monoclinic MnGeS$_2$ (C2/m, monoclinic) | DFT (PBE) | maximum site-projected spin moment: 4.199 μB
tetragonal HoAgS$_2$ (I4$_1$/amd, tetragonal) | DFT (PBEsol) | maximum site-projected spin moment: 3.682 μB
monoclinic FeC$_2$N$_2$O$_2$ (C2/m, monoclinic) | r2SCAN+rVV10 | maximum site-projected spin moment: 3.605 μB
trigonal LiZnMnF$_6$ (P321, trigonal) | PBE+U | maximum site-projected spin moment: 3.850 μB
Tl2NiFeF7 (Imma) | DFT (r2SCAN) | maximum site-projected spin moment: 4.250 μB
tetragonal Pd$_4$FePt$_3$ (I4/mmm, tetragonal) | DFT (PBEsol) | maximum site-projected spin moment: 3.355 μB
orthorhombic EuMn$_2$Zn$_{10}$ (Cmcm, orthorhombic) | PBE+U | maximum site-projected spin moment: 6.720 μB
hexagonal YMnS$_3$ (P6$_3$/mmc, hexagonal) | DFT (PBEsol) | maximum site-projected spin moment: 3.660 μB